Calculated properties

[r2SCAN] (Y,Sc):HfO2, tetragonal P42/nmc, 3.12% Y plus 3.12% Sc cation-site substitution with compensating vacancies on 1.56% of O sites, 0 GPa, Hf30YScO63 quasirandom supercell, single configuration (remark: not checked against measurements; the tetragonal cell is distorted, and is tetragonal only on average): calculated band gap (counting any defect levels) = 4.7 eV
[HSE06 on r2SCAN+rVV10 geometries] CaTiO3 (perovskite, 8 f.u. cell, 4 Zr in place of Ti), one SQS realization, zero-stress geometry, s.g. P1 (remark: not checked against measurements): calculated band gap = 4.6 eV
[DD-PBE0 on r2SCAN+rVV10 geometries] perovskite SrHfO3 with 1 Hf replaced by Ta and 1 O by N in a supercell of 8 formula units, most stable configuration found, fully relaxed cell, P1 symmetry (remark: not checked against measurements): calculated band gap = 5.1 eV
[HSE06 on r2SCAN+rVV10 geometries] tetragonal (P42/nmc) HfO2, clamped to the polar phase's (101) plane at 0% biaxial strain, in its own lowest orientation (remark: not checked against measurements): calculated band gap = 6.4 eV
[r2SCAN+rVV10] wurtzite Al0.75Sc0.25N containing 16.7 at.% lanthanum relative to total cations, film orientation (0001), -2% biaxial strain, Al28Sc12La8N48 simulation cell, one quasi-random structure (remark: the same calculation in HSE06 missed its lab check): calculated band gap (counting any defect levels) = 2.5 eV
[DD-PBE0 on r2SCAN+rVV10 geometries] dysprosium- and tantalum-doped TiO2 anatase (1 Dy and 1 Ta in place of titanium in 8 formula units), most stable configuration found, fully relaxed cell, P1 symmetry (remark: not checked against measurements; 4f levels left out): calculated band gap = 3.7 eV
[HSE06 on r2SCAN+rVV10 geometries] Pca2₁ Hf0.5Zr0.5O2 with an uncompensated oxygen-vacancy concentration of 1.56% of the O sublattice, film orientation (111), +2% biaxial strain, Hf16Zr16O63 simulation cell, one quasi-random structure (remark: not checked against measurements): calculated band gap (counting any defect levels) = 2.4 eV
[HSE06 on r2SCAN+rVV10 geometries] antipolar orthorhombic (Pbca) ZrO2 with Ca on 3.12% of cation sites, compensating vacancies on 1.56% and uncompensated vacancies on 1.56% of O sites, 0 GPa, Zr31CaO62 quasirandom supercell, single configuration (remark: not checked against measurements): calculated band gap (counting any defect levels) = 2.3 eV
[HSE06 on r2SCAN+rVV10 geometries] beryllium-substituted bulk Al0.75Sc0.25N in the graphite-like hexagonal phase (sheets held planar, 18.8% of cations substituted, compensated by removing 6.25% of the nitrogen), 0 GPa, Al27Sc12Be9N45 quasirandom supercell, single configuration (remark: this method missed its lab check): calculated band gap (counting any defect levels) = 2.7 eV
[HSE06 on r2SCAN+rVV10 geometries] wurtzite AlN containing 16.7 at.% gadolinium relative to total cations, film orientation (0001), -1% biaxial strain, Al40Gd8N48 simulation cell, one quasi-random structure (remark: this method missed its lab check; 4f levels left out): calculated band gap (counting any defect levels) = 4.5 eV
[HSE06 on r2SCAN+rVV10 geometries] polar orthorhombic ZrO2 (space group 29) with cation-site Y at 6.25% and compensating O vacancies on 1.56% of the O sublattice, (001) film, -1% biaxial strain, Zr30Y2O63 SQS cell, homogeneous polarization switching via Pbcm with O crossing the cation planes: calculated band gap (at the transition state) = 4.7 eV
[optB86b-vdW] bilayer of MoSSe (S-Mo-Se from the bottom) on MoSSe (Se-Mo-S from the bottom) in AbA CbC stacking, site order: bottom to top, uppercase = anion (remark: not checked against measurements): calculated band gap = 1.0 eV
[DD-PBE0 on r2SCAN+rVV10 geometries] perovskite-phase SrTiO3 with 2 yttrium substituted for titanium and 1 oxygen vacancy for every 8 formula units, most stable configuration found, fully relaxed cell, P1 symmetry (remark: not checked against measurements): calculated band gap = 4.9 eV
[HSE06 on r2SCAN+rVV10 geometries] wurtzite GaN containing 16.7 at.% scandium relative to total cations, film orientation (0001), 0% biaxial strain, Ga40Sc8N48 simulation cell, one quasi-random structure (remark: this method missed its lab check): calculated band gap (counting any defect levels) = 3.6 eV
[HSE06 on r2SCAN+rVV10 geometries] Pbca ZrO2 with 6.25% Sn cation-site substitution and 3.12% uncompensated O-site vacancies, 0 GPa, Zr30Sn2O62 quasirandom supercell, single configuration (remark: not checked against measurements): calculated band gap (counting any defect levels) = 3.5 eV
[HSE06 on r2SCAN+rVV10 geometries] Ca-substituted m-phase ZrO2 (P21/c) with a Ca cation fraction of 3.12% and a compensating O-vacancy fraction of 1.56%, epitaxial constraint: polar phase (001), biaxial strain +1%, orientation of lowest energy for this phase, 1 SQS, Zr31CaO63 (remark: not checked against measurements): calculated band gap (counting any defect levels) = 5.2 eV
[HSE06 on r2SCAN+rVV10 geometries] polar orthorhombic Hf0.5Zr0.5O2 (space group 29) with cation-site Ca at 3.12% and compensating O vacancies on 1.56% of the O sublattice, epitaxial constraint: polar phase (001), biaxial strain 0%, orientation of lowest energy for this phase, 1 SQS, Zr16Hf15CaO63 (remark: not checked against measurements): calculated band gap (counting any defect levels) = 5.1 eV
[r2SCAN] monoclinic P21/c Hf0.5Zr0.5O2 doped with 6.25% Ge on the cation sites, epitaxial constraint: polar phase (111), biaxial strain -2%, orientation of lowest energy for this phase, 1 SQS, Hf15Zr15Ge2O64 (remark: not checked against measurements; the monoclinic phase is strongly distorted): calculated band gap (counting any defect levels) = 4.5 eV
[LDA] tetragonal (P42/nmc) HfO2 with Y on 6.25% of the cation sites, compensating vacancies on 1.56% of the O sites and uncompensated vacancies on 3.12% of the O sites, stress-free, one quasi-random Hf30Y2O61 cell (remark: not checked against measurements): calculated band gap (counting any defect levels) = 1.0 eV
[r2SCAN] wurtzite Al0.75Sc0.25N containing 4.17 at.% lutetium relative to total cations, 0 GPa, Al34Sc12Lu2N48 quasirandom supercell, single configuration (remark: the same calculation in HSE06 missed its lab check): calculated band gap (counting any defect levels) = 3.9 eV
[HSE06 on r2SCAN+rVV10 geometries] Y-doped antipolar orthorhombic Pbca ZrO2 with 18.8% Y on the cation sites and 4.69% charge-compensating O vacancies on the O sites, 0 GPa, Zr26Y6O61 quasirandom supercell, single configuration (remark: not checked against measurements; the antipolar phase is strongly distorted; a more distorted form of the stress-free antipolar phase is lower): calculated band gap (counting any defect levels) = 5.0 eV
[HSE06 on r2SCAN+rVV10 geometries] α-PbO2-type TiO2 with 1 Sn for Ti in 8 formula units, stress-free, space group C2 (remark: not checked against measurements; the α-PbO2-type cell's phonons weren't tested): calculated band gap = 4.1 eV
[HSE06 on r2SCAN+rVV10 geometries] tetragonal (P42/nmc) HfO2 with Sc on 6.25% of the cation sites and compensating vacancies on 1.56% of the O sites, clamped to the polar phase's (111) plane at -2% biaxial strain, in its own lowest orientation, one quasi-random Hf30Sc2O63 cell (remark: not checked against measurements; the tetragonal cell is distorted, and is tetragonal only on average): calculated band gap (counting any defect levels) = 5.8 eV
[HSE06 on r2SCAN+rVV10 geometries] polar orthorhombic ZrO2 (space group 29) with cation-site Ba at 3.12% and compensating O vacancies on 1.56% of the O sublattice, (001) thin film, +2% epitaxial strain, one Zr31BaO63 SQS supercell, lowest unconstrained path found for ferroelectric switching of 32 f.u.: calculated band gap (at the transition state) = 5.1 eV
[DD-PBE0 on r2SCAN+rVV10 geometries] rock-salt MgO with 1 Be for Mg in 16 formula units, (001) film at +1% biaxial strain, space group Cm (remark: not checked against measurements): calculated band gap = 7.8 eV
[PBEsol] wurtzite GaN containing 8.33 at.% indium relative to total cations, film orientation (0001), -3% biaxial strain, Ga44In4N48 simulation cell, one quasi-random structure (remark: the same calculation in HSE06 missed its lab check): calculated band gap (counting any defect levels) = 1.6 eV
[HSE06 on r2SCAN+rVV10 geometries] wurtzite Al0.67Sc0.33N with Ga on 8.33% of the cation sites, (0001) film at -1% biaxial strain, one quasi-random Al28Sc16Ga4N48 cell, lowest unconstrained path found for polarization reversal in 48 formula units: calculated band gap (at the transition state) = 4.2 eV
[HSE06 on r2SCAN+rVV10 geometries] ZrO2 in the polar orthorhombic Pca2_1 phase, film orientation (111), biaxial strain +3%, switching mode uniform, path with polar and spacer layers exchanged (remark: another path to the same state is lower): calculated band gap (at the transition state) = 6.1 eV
[HSE06 on r2SCAN+rVV10 geometries] Al-substituted rutile TiO2 (16-f.u. supercell, 2 Al_Ti, 1 oxygen vacancy), most energetically favorable configuration examined, (100) film with +2% biaxial misfit strain, symmetry P1 (remark: not checked against measurements; the rutile cell can't hold a distortion that may lower it): calculated band gap = 3.6 eV
[HSE06 on r2SCAN+rVV10 geometries] tetragonal P42/nmc HfO2 with Ce substituting 6.25% of the cations, epitaxial constraint: polar phase (001), biaxial strain -2%, orientation of lowest energy for this phase, 1 SQS, Hf30Ce2O64 (remark: not checked against measurements): calculated band gap (counting any defect levels) = 4.2 eV
[HSE06 on r2SCAN+rVV10 geometries] polar orthorhombic (Pca21) HfO2 with Sm on 12.5% of the cation sites and compensating vacancies on 3.12% of the O sites, stress-free, one quasi-random Hf28Sm4O62 cell (remark: not checked against measurements; 4f levels left out): calculated band gap (counting any defect levels) = 5.3 eV
[LDA] tetragonal P42/nmc HfO2 with Sn substituting 6.25% of the cations, epitaxial constraint: polar phase (111), biaxial strain -2%, orientation of lowest energy for this phase, 1 SQS, Hf30Sn2O64 (remark: not checked against measurements; the tetragonal cell is distorted, and is tetragonal only on average): calculated band gap (counting any defect levels) = 3.8 eV